DFT (r2SCAN) run on C3 Lu2 Mo2 (space group C2/m, No. 12) finished: plasma frequency = 2.78 eV, Fermi velocity v_F (rms) = 3.80 ×10⁵ m/s, product of resistivity and mean free path = 26.5 ×10⁻¹⁶ Ω m², ħω_p,min = 2.11 eV, largest principal plasma frequency = 3.39 eV, ρλ product along the best axis = 17.4 ×10⁻¹⁶ Ω m²
DFT (r2SCAN) run on Bi1 Pd6 V1 (space group P4/mmm, No. 123) finished: Fermi-level density of states g(E_F) in the presence of SOC = 0.58 per eV per atom